Computed values

Crystal  Symmetry  Case  Theory  Remark  Result
wurtzite GaN  P6₃mc  substitutional S impurity at the N site adjacent to a Ga vacancy defect (S_N–Vac_Ga), charge -1, spin 1/2, about C1 symmetry, nucleus: Ga with 4 N at 1.93 to 1.96 Å, 1.93 Å from the atom with the most spin  hybrid DFT (HSE06)  the isotropic part lacks core polarization  isotropic ⁶⁹Ga hyperfine coupling a -101 MHz; axial ⁶⁹Ga hyperfine coupling b (A∥ = a + 2b) 1.11 MHz
a-Ta₃N₅  -  reaction Ta-N + HCl → Ta-Cl + H-N of one molecule with one Ta-N bond, at one 2.06 Å bond picked as typical, with the attacked Ta bonded to 5 N, and the leaving N to 4 Ta at angles of 100°, 112° and 134° to the bond  r2SCAN+rVV10  a learned potential made the glass; other bonds change too; the molecule splits at another bond first; the attacked bond doesn't fully break  zero-point correction to the reaction energy (from the free gas and the empty glass) 0.18 eV
α-cristobalite SiO2(101) with 4.9 single silanols per nm²  -  band of the bend of OH bonded to Si (mixed with the Si-O stretch of OH bonded to Si; motion of the slab's own bonds; one mode per cell) at the reacting site before the step O-H* + BCl3 → O-BCl2* + HCl, 1.6 nm² cell  DFT (PBEsol)  such values missed their lab check in r2SCAN+rVV10  harmonic wavenumber 991 cm-1
reaction Ru(acac)2(CO)2* + O* → Ru(CH3C(O)CHC(CH2)O)(acac)(CO)2* + OH* on Ru(0001) precovered with 7.5 O per nm²  -  1.59 nm² cell, acac: acetylacetonate  optB88-vdW//rev-vdW-DF2  the same calculation in rev-vdW-DF2 missed its lab check on clean surfaces' barriers  activation barrier from the separately adsorbed reactants 1.08 eV
carbon-doped GaAlAs₂ (P-4m2) with [C_Al] = 1.4×10²¹ cm⁻³ (12.5% of that sublattice)  -  ordered alloy, periodic array of neutral dopants, at the undoped r2SCAN lattice  DFT (r2SCAN)  not checked against measurements  mean linear lattice strain if the cell were freed -0.873 %; lattice strain along c if the cell were freed -0.835 %; lattice strain perpendicular to c if the cell were freed -0.892 %; linear lattice strain per dopant density -6.38 Å³; calculated change in the band gap from the dopants' lattice strain alone 0.083 eV
non-crystalline In–Ga–Zn oxide with [In]:[Ga]:[Zn] = 1:1:4  -  Zn atom (bonded to 4 O; 3.93 Å from the defect) at interstitial H (charge +1; as a hydroxyl; nearest metals Zn at 2.3 Å, Ga at 2.6 Å, Ga at 2.7 Å, In at 2.9 Å and Zn at 2.9 Å)  LAK on r2SCAN geometries  such values missed their lab check; a learned potential made the glass  quadrupole coupling C_Q of ⁶⁷Zn 20.2 MHz
Si(111), with one OH on each top Si atom  -  ordered monolayer of the silanetriol C12H28O3Si (O-H* + R-Si(OH)3 → O-Si(OH)2R* + H2O, R = dodecyl)  optB88-vdW on rev-vdW-DF2 geometries  this kind of calculation missed its lab check; the silanes aren't cross-linked  packing density with the lowest energy per molecule (out of 3.13 and 3.91) 3.13 molecules/nm²
gas-phase dissociative electron attachment e⁻ + SeCl(NHtBu) → Se(NHtBu) + Cl⁻  -  -  CCSD(T)//ωB97X-D3(BJ)  not checked against measurements  thermochemical threshold energy at 0 K -0.99 eV
Al7BN8  Cm  Mn on Al's site, an ordered alloy, on the 4b site with 4 N neighbours at a mean 1.90 Å  DD-RSH-CAM  a charge may not be stable; this method missed its lab check  highest stable charge 3 e
gaseous SO2F  -  name: fluorodioxosulfur  binary-encounter-Bethe (BEB) theory on G0W0 levels//ωB97X-D3(BJ)  this method missed its lab check  peak total electron-impact ionization cross section 6.52 Å²
B at the Σ11 (332)[11̄0] STGB in bcc W  -  one solute atom per 0.94 nm²  RPBE  the same calculation in r2SCAN missed its lab check  segregation energy from an interstitial site in bulk W (negative if bound) (most stable site) -2.74 eV
non-crystalline In–Ga–Zn oxide with [In]:[Ga]:[Zn] = 2:1:2  -  O atom (bonded to 2 In and 1 Ga; 3.27 Å from the defect) at an O vacancy with one H 2.2 Å away (charge -1; as H on metal; the missing O was bonded to 1 In and 3 Zn; the metals nearest to the vacant site are Zn at 1.5 Å, In at 1.9 Å, Zn at 2.4 Å, Zn at 2.5 Å and Zn at 3.7 Å)  HSE06 on r2SCAN geometries  such values missed their lab check; a learned potential made the glass; metals trap two of the electrons, and in HSE06 such forms are almost never as stable as charge +1  quadrupole coupling C_Q of ¹⁷O 4.80 MHz
reaction intermediate along the gas-phase insertion pathway from RhCl(CO)₂ and GeH₂ to Rh(GeH₂Cl)(CO)₂  -  singlet, with both the old and the new bonds, off the path  ωB97X-D3(BJ)  -  entropy at 298 K and 1 bar relative to the separated reactants -158.9 J/(mol K); Rh-H distance (additional bond between the two reactants) 1.71 Å; Rh-H Mayer bond order (additional bond between the two reactants) 0.44; total Hirshfeld charge on the first reactant's atoms 0.03 e
non-crystalline In–Ga–Zn oxide with [In]:[Ga]:[Zn] = 4:1:1  -  O atom (bonded to 4 In; to 3 In without the defect; 3.28 Å from the defect) at an O vacancy (charge 0; the missing O was bonded to 4 In; nearest metals In at 1.8 Å, In at 2.1 Å, In at 2.2 Å, In at 2.8 Å and In at 3.5 Å)  HSE06 on r2SCAN geometries  such values missed their lab check; a learned potential made the glass; includes a lasting rearrangement of the glass  quadrupole coupling C_Q of ¹⁷O -2.32 MHz
nickel silicide (Ni₃Si)  Pm3̄m  Li interstitial defect (Liᵢ)  DFT (r2SCAN)  -  Bader charge of Li 0.77 e; magnetic moment of Li 0 μB; relaxation volume 13.8 Å³; shortest Li-Ni distance 1.88 Å; shortest Li-Si distance 2.15 Å
non-crystalline In–Ga–Zn oxide with [In]:[Ga]:[Zn] = 1:1:2  -  In atom (neighbours O at 2.07, 2.17, 2.40, 2.42 and 2.55 Å; H at 1.73 Å; nearest metal Zn at 3.21 Å; 1.73 Å from the defect) at an O vacancy holding two H (charge 0; as two H on metals; the missing O was bonded to 2 In and 2 Zn; nearest metals Zn at 1.8 Å, In at 2.2 Å, In at 2.4 Å, Zn at 2.6 Å and Ga at 3.3 Å)  DFT (r2SCAN)  such values missed their lab check, which had only other elements; a learned potential made the glass  quadrupole coupling C_Q of ¹¹⁵In -506 MHz; field-gradient asymmetry η 0.47
WOCl₄ adsorbed on the silicon-terminated (112) face of tetragonal WSi₂ already covered with 5.6 iodine atoms per square nanometer  -  1.24 nm² cell  rev-vdW-DF2  the surface itself rearranges; the layer rearranges into a higher form than its reference, and a lower one may exist; the layer has a lower arrangement that the search missed; may include a further rebuilding of the surface  shortest bond from adsorbate O to surface Si 1.68 Å; longest W-Cl bond length within the adsorbate 2.35 Å; W-O bond length within the adsorbate 1.85 Å
SiH3SiH2SiH2 adsorbed on Si-terminated PtSi(011) (axes b < a < c) precovered with 4.4 PF3 per nm²  -  1.58 nm² cell  rev-vdW-DF2  an adsorbed state may be short-lived; the layer has a lower arrangement that the search missed; the search may have missed a lower arrangement of the layer  net Bader charge on the adsorbate 0.12 e; work function change on adsorption -0.14 eV; highest harmonic wavenumber of the adsorbate 2167 cm-1
SiH₃N(CH₃)₂* ⟶ N(CH₃)₂* + SiH₃* on Ni/Si-terminated NiSi(111) with a CO areal density of 8.6 per nm²  -  1.16 nm² cell  harmonic transition-state theory on RPBE//rev-vdW-DF2  the surface itself rearranges; the layer rearranges into a higher form than its reference, and a lower one may exist; only an estimate, as no saddle converged; may be too fast, as any rise to the separated fragments isn't counted  log10 of the reaction probability per collision from the gas (300 °C, if the layer doesn't block it) -43.1
monoclinic ZrO2  P21/c  Pt on Zr's site, charge +1, spin 1/2, about C1 symmetry, nucleus: Zr with 7 O at 2.04 to 2.34 Å, 2.34 Å from the atom with the most spin  PBEsol on HSE06 geometries  hardly checked against measurements for such a metal; the isotropic part lacks core polarization  axial ⁹¹Zr hyperfine coupling b (A∥ = a + 2b) 0.18 MHz
intermediate in the aqueous cleavage of the Si-C bond of Si(OH)3-CH3 (a cluster model of a low-k organosilicate) by water  -  6 further explicit waters, in pure water, dissociative path; at this point: with the bond broken and nothing in its place  ωB97M-V/SMD//B3LYP-D4  -  intrinsic atomic orbital charge on the central Si 1.91 e; intrinsic atomic orbital charge on the leaving C -0.69 e
rutile SnO2  P42/mnm  Cu on Sn's site, net spin 4 μB at charge +1 and 3 μB at charge 0, in a metastable form at charge 0  DD-r2SCAN  the spin is unsure; such values missed their lab check  relaxation energy (charge +1, from the geometry of charge 0) 1.13 eV; Huang Rhys factor (charge +1, from the geometry of charge 0) 36; effective phonon energy (charge +1, along the +1/0 configuration coordinate) 26 meV; relaxation energy (charge 0, from the geometry of charge +1) 1.15 eV; Huang Rhys factor (charge 0, from the geometry of charge +1) 33; effective phonon energy (charge 0, along the +1/0 configuration coordinate) 30 meV
Ga-Zn-O in the amorphous phase (Ga:Zn at. ratio 1:1)  -  Ga atom (bonded to 4 O; 3.05 Å from the defect) at interstitial H (charge +1; as a hydroxyl; nearest metals Zn at 2.3 Å, Zn at 2.3 Å, Ga at 2.4 Å, Zn at 2.5 Å and Ga at 3.0 Å)  DFT (r2SCAN)  not checked against measurements; a learned potential made the glass; without the cell's charged background, about 0.2 eV higher per unit of positive charge; with the core hole its sign may differ  initial-state Ga 1s binding-energy shift (relative to its element's mean in the defect-free film) 0.21 eV; initial-state Ga 1s binding-energy shift (relative to the same atom without the defect) 0.10 eV
ZrSiO₄  I4₁/amd  substitutional vanadium impurity at the Zr site  r2SCAN with HSE06 band edges  a further charge may be stable; this method missed its lab check  highest stable charge 1 e; lowest stable charge -2 e
magnesium oxide (MgO)  Fm3̄m  substitutional Ag impurity at the Mg site (Ag_Mg), charge 0, spin 1/2, about D4h symmetry, nucleus: O with 5 Mg at 1.99 to 2.12 Å and 1 Ag at 2.26 Å, 2.26 Å from the atom with the most spin, mean of 4 alike  DD-PBE0 on HSE06 geometries  -  isotropic ¹⁷O hyperfine coupling a -13.5 MHz; axial ¹⁷O hyperfine coupling b (A∥ = a + 2b) -7.56 MHz; quadrupole coupling eQVzz/h of ¹⁷O -0.95 MHz; net spin on the atom (in its Voronoi cell) 0.038 electrons
4H-SiC  P63mc  Cl on C's site next to Ga on Si's site, 4H polytype, charge +1, spin 1/2, on the hexagonal site of C and the hexagonal site of Si, about Cs symmetry, nucleus: C with 4 Si at 1.88 to 1.90 Å, 4.39 Å from the atom with the most spin  hybrid DFT (HSE06)  -  principal ¹³C hyperfine value (smallest in size) 18.2 MHz; principal ¹³C hyperfine value (middle in size) 18.2 MHz; principal ¹³C hyperfine value (largest in size) 23.4 MHz; core-polarization part of the isotropic ¹³C hyperfine coupling -1.42 MHz
the reaction Al(MeCp)(CH3)* → Al(MeCp)* + CH3* on Al-terminated D023-ZrAl3(110)  -  -  rev-vdW-DF2  this method missed its lab check  activation barrier from the adsorbed reactant 0.10 eV
tetragonal perovskite BaTiO₃  -  substitutional Au impurity at the Ti site (Au_Ti)  r2SCAN with HSE06 band edges  the perfect host is probably unstable at 0 K; spin-orbit coupling matters here, and is left out; less sure for a partly filled d or f shell; the host's gap is unsure  transition level above valence band (+1/-1) 1.38 eV; transition level below conduction band (+1/-1) 1.93 eV; transition level above valence band (-1/-2) 2.25 eV; transition level below conduction band (-1/-2) 1.05 eV; transition level above valence band (-2/-3) 2.71 eV; transition level below conduction band (-2/-3) 0.60 eV
ABC-type thermal ALD process for Ti₅Si₃ on Si/Ti-terminated Ti₅Si₃(0001) (A = Ti(N(CH₃)₂)4, B = SiCl₄, C = H₂)  -  doses: 10 Pa for 2 s then 100 Pa for 10 s then 100 Pa for 10 s, with 5 s purges  a mean-field microkinetic model on r2SCAN+rVV10//rev-vdW-DF2 (worse than guessing on published processes)  this model missed its lab check; the model has no sink for the precursor's carbon, so any that stays limits growth; some by-products' volatility is assumed; etching, with solid SiC favoured; that may be false, as this functional puts deposition too far uphill  net Si growth per cycle (400 °C) -0.53 atoms/nm²; net Ti growth per cycle (400 °C) -0.88 atoms/nm²
Sc-doped polar orthorhombic HfO₂ (Pca2₁) with Sc on 6.25% of cation sites and charge-compensating vacancies on 1.56% of O sites  -  (111) film at -3% biaxial strain, one quasi-random Hf30Sc2O63 cell, lowest unconstrained path found for polarization reversal in 32 formula units  r2SCAN+rVV10  -  volume per cation site (at the transition state) 32.42 Å³; calculated band gap (at the transition state) 4.35 eV
monoclinic HfO2  P21/c  Ba on Hf's site next to Ti on Hf's site, charge -1, spin 1/2, about C1 symmetry  PBEsol on HSE06 geometries  this charge is never the stable one  net spin on all the Ba atoms 0.01 electrons; net spin on all the Hf atoms -0.01 electrons; net spin on all the O atoms 0.99 electrons; net spin on all the Ti atoms 0.00 electrons
reaction of Si(CH₃)(OCH₃)₃ with CH₃OH to form Si(OCH₃)₄ and CH₄ in the gas phase  -  -  transition-state theory with Eckart tunneling on PW6B95-D3(BJ)//ωB97X-D3(BJ)  the same calculation in ωB97M-V missed its lab check on rates  log10 of the rate constant in cm³ molecule⁻¹ s⁻¹ (100 °C, high-pressure limit) -37.8; log10 of the rate constant in cm³ molecule⁻¹ s⁻¹ (200 °C, high-pressure limit) -33.2; log10 of the rate constant in cm³ molecule⁻¹ s⁻¹ (300 °C, high-pressure limit) -30.1; log10 of the rate constant in cm³ molecule⁻¹ s⁻¹ (400 °C, high-pressure limit) -27.8